| Formula | Space group | System | Functional | Result |
|---|---|---|---|---|
| Sr3Se2O6Cl2 | C2 | - | r²SCAN | net moment 0.00 μB/atom |
| LuPd2Ge2 | I4/mmm | - | GGA-PBEsol | calculated band gap 0.00 eV |
| ZnBaOS | Cmcm | - | r²SCAN | net moment 0.00 μB/atom |
| InMo2TaTi4 | P4/mmm | spin polarization neglected | r²SCAN | density 8.26 g/cm³; cohesive energy 5.17 eV/atom; states at Fermi level 1.156 per eV per atom |
| Al2CuRe2 | I4/mmm | - | r2SCAN+rVV10 | spin polarisation of the current, negative for the minority spin 0.0 %; root-mean-square Fermi velocity 4.93 10⁵ m/s; lowest plasma frequency of any direction 1.90 eV; resistivity times mean free path 17.5 10⁻¹⁶ Ω m²; resistivity times mean free path, along the best axis 12.9 10⁻¹⁶ Ω m²; resistivity times mean free path, along the worst axis 64.1 10⁻¹⁶ Ω m² |
| CdCaLi | Imma | wavelength: 633, thickness: 10 | GGA-PBEsol | least plasma energy over polarisations 4.57 eV; ratio of the second-greatest to the greatest of the three principal plasma energies 0.74; reflectance at 633 nm 78 %; plasmonic quality −ε1/ε2 at 633 nm 1.90; lightness L* 90; redness a* -3 |
| In2BaTe4 | C222 | - | r2SCAN+rVV10 | volume 39.5 Å³/atom |
| SnNaS2 | I-42m | - | r²SCAN | electronic permittivity 7.50; lowest optical vibration -63 cm⁻¹; highest vibration at Γ, with the longitudinal shift 361 cm⁻¹ |
| ordered CaSe0.5S0.5 | R-3m | - | r²SCAN | electronic permittivity by r2SCAN 4.84 |
| HfCaO3 | R3c | - | G0W0 with spin-orbit coupling | calculated band gap 7.03 eV |
| Hg4BClF3 | P1 | - | r2SCAN+rVV10 | net moment 0.00 μB/atom |
| MgLiBO3 | C2/c | - | r²SCAN | calculated least direct gap 5.70 eV |
| TiThBr4Cl4 | C2 | - | r2SCAN+rVV10 | density 3.99 g/cm³; energy above competing phases 91 meV/atom; cohesive energy 4.12 eV/atom |
| TcSb | P63/mmc | - | r2SCAN, quasi-harmonic to first order | mean linear thermal expansion at 300 K by r2SCAN 7.8 10⁻⁶/K; mean linear thermal expansion from 300 to 1000 K by r2SCAN 8.2 10⁻⁶/K; mean Grüneisen parameter at 300 K by r2SCAN 1.79 |
| BiRhSc | F-43m | - | r2SCAN+rVV10 | net moment 0.00 μB/atom |
| wurtzite GaN | P63mc | wavelength: 1064 | at 1064 nm, r2SCAN carried to HSE06's gap by Miller's rule | phase-matched effective d at 1064 nm in the best direction 0.00 pm/V; phase-matched d²/n³ at 1064 nm 0.00 pm²/V²; powder's d at 1064 nm 1.83 pm/V; largest d for like polarisations at 1064 nm 2.75 pm/V |